First-principles data

## half-Heusler GdNiSb, Cu_Ni center, 1/8 substitution
PBEsol results
a: 6.321 Å
average distance from the impurity site to the 8 nearest atoms: 2.772 Å
ΔV/V (per-atom volumes): 0.551 %

## Au5SiSb (space group P4/mmm)
LDA results
remark: doubtful
mean density of states in a window of roughly ±0.4 eV centred on E_F: 0.284 states/eV per atom